Hf3TiO8 (space group P4/mmm) | PBE | ΔE$_{f}$ -3.19 eV/atom